Calculated properties

formula & symmetry & case & theory & energy of substitution [eV] \\
\hline
BaTiBi$_3$ & No. 194 & Ba-site Rb (RbBa), 1 out of 6 & DFT-PBEsol & 1.52 \\